First-principles data

compound	symmetry	system	functional	remark	result
RuCu8	I4/mmm	-	OFR2	-	D(E) averaged from about 0.2 eV below to about 0.2 eV above EF 0.688 states/eV per atom
NbNiCo2	P4/mmm	-	PBEsol+SOC	-	D(E) averaged from about 0.2 eV below to about 0.2 eV above EF 0.673 states/eV per atom; largest local magnetic moment (spin contribution) 0.389 μB; max. abs. orbital moment on a single atom 0.017 μB
TiMoAuAl5	Pmm2	-	r²SCAN	-	D(E) averaged from about 0.2 eV below to about 0.2 eV above EF 0.463 states/eV per atom; GH 79.99 GPa; polycrystalline Young's modulus (Hill) 201.4 GPa; VRH Poisson's ratio 0.259; polycrystalline longitudinal elastic wave velocity vl 6.195 km s⁻¹; shear sound speed (polycrystalline) 3.535 km s⁻¹
La2ZrScGa4	P4/mmm	-	mTASK	-	D(E) averaged from about 0.2 eV below to about 0.2 eV above EF 0.546 states/eV per atom
Ti3MoAl2	P-3m1	+0.75% uniaxial strain along [0001]	vdW-DF-C09	doubtful: the average over energy may be far from the value at the Fermi level itself, and can even change the other way	D(E) averaged from about 0.2 eV below to about 0.2 eV above EF 0.460 states/eV per atom
TaSi3C4	Amm2	at 12 GPa	LDA	-	D(E) averaged from about 0.2 eV below to about 0.2 eV above EF 0.256 states/eV per atom
Ag2CuS2	P21/c	at 16 GPa	GGA-PBEsol	-	D(E) averaged from about 0.2 eV below to about 0.2 eV above EF 0.345 states/eV per atom
Pd2CuAuZn	Cmcm	-	r²SCAN	-	D(E) averaged from about 0.2 eV below to about 0.2 eV above EF 0.280 states/eV per atom
TiNbN	P4/nmm	-	mBEEF	-	D(E) averaged from about 0.2 eV below to about 0.2 eV above EF 0.425 states/eV per atom
VIr4Co3	I4/mmm	-	r²SCAN	doubtful	D(E) averaged from about 0.2 eV below to about 0.2 eV above EF 0.809 states/eV per atom; near-EF spin polarization -14.33 %; GH 146.8 GPa; polycrystalline Young's modulus (Hill) 357.4 GPa; C11 369.1 GPa; C12 172.0 GPa
La5PSb4	I4/mmm	+3.6% biaxial strain in the (001) plane	r²SCAN	-	D(E) averaged from about 0.2 eV below to about 0.2 eV above EF 0.060 states/eV per atom; strain energy per atom 35.11 meV per atom; ⟨σ∥⟩ (tension positive) 4.221 GPa
HfTi2Cr2N5	R3m	-	LDA (VWN)	-	D(E) averaged from about 0.2 eV below to about 0.2 eV above EF 0.408 states/eV per atom; near-EF spin polarization -2.41 %; largest local magnetic moment (spin contribution) 2.086 μB
HfCrNb2C4	C2/m	-	r²SCAN	-	D(E) averaged from about 0.2 eV below to about 0.2 eV above EF 0.241 states/eV per atom; near-EF spin polarization -23.53 %; largest local magnetic moment (spin contribution) 2.431 μB
NbF4	I4/mmm	+1% biaxial strain in the (001) plane	LDA	-	D(E) averaged from about 0.2 eV below to about 0.2 eV above EF 0.650 states/eV per atom; strain energy per atom 2.925 meV per atom; ⟨σ∥⟩ (tension positive) 3.725 GPa
Pd3Au	Cmmm	-	GGA-PBEsol	-	D(E) averaged from about 0.2 eV below to about 0.2 eV above EF 1.490 states/eV per atom; avg. Fermi velocity vF 2.754 10⁵ m/s
Si7C	Pm	+1% biaxial strain in the (100) plane	GGA-PBEsol	-	D(E) averaged from about 0.2 eV below to about 0.2 eV above EF 0.092 states/eV per atom; strain energy per atom 2.570 meV per atom; ⟨σ∥⟩ (tension positive) 2.378 GPa
CdRuGa	Cmcm	on the lattice of MgRuGa	GGA-PBEsol	-	D(E) averaged from about 0.2 eV below to about 0.2 eV above EF 0.416 states/eV per atom
CsHgCl3	Pm-3m	on the lattice of CsPbCl3	r²SCAN	-	D(E) averaged from about 0.2 eV below to about 0.2 eV above EF 0.155 states/eV per atom; GH 6.39 GPa; polycrystalline Young's modulus (Hill) 16.01 GPa; C11 16.41 GPa; C12 7.97 GPa; VRH Poisson's ratio 0.253
Sc2MnCuIn4	Amm2	-	GGA-PBEsol	-	D(E) averaged from about 0.2 eV below to about 0.2 eV above EF 0.700 states/eV per atom; near-EF spin polarization -46.40 %; largest local magnetic moment (spin contribution) 2.823 μB
Re3Co	P63/mmc	-	r²SCAN	-	D(E) averaged from about 0.2 eV below to about 0.2 eV above EF 0.893 states/eV per atom
Co3Zn4	R-3m	on the lattice of Ir3Zn4	r²SCAN+rVV10	doubtful: a control may not isolate what it is meant to, or may not be quite as described	D(E) averaged from about 0.2 eV below to about 0.2 eV above EF 0.660 states/eV per atom; near-EF spin polarization -52.91 %; largest local magnetic moment (spin contribution) 1.805 μB
L10 TiIr	-	-2.4% uniaxial strain along [001]	LDA	-	D(E) averaged from about 0.2 eV below to about 0.2 eV above EF 1.010 states/eV per atom; avg. Fermi velocity vF 4.104 10⁵ m/s
RuSn2	I4/mcm	-0.8% uniaxial strain along [100]	r²SCAN	-	D(E) averaged from about 0.2 eV below to about 0.2 eV above EF 0.585 states/eV per atom; strain energy per atom 0.729 meV per atom; σ (uniaxial, tension positive) -1.480 GPa
Ca2N2S	C2/c	at 2 GPa	MS-PBEl	-	D(E) averaged from about 0.2 eV below to about 0.2 eV above EF 0.466 states/eV per atom